Calculated properties

We ran r2SCAN on Sn₂GeSi (space group I4̄2d) and found that its crystal density is 5.02 g/cm³, its formation energy with respect to competing phases is 91 meV per atom and its cohesive energy (E_coh) is 3.68 eV atom⁻¹.
When W₇VSr₂₄O₄₈ (space group P1̄) is calculated with r2SCANh, the crystal density is 6.19 g/cm³ and the formation energy with respect to competing phases is 27 meV per atom.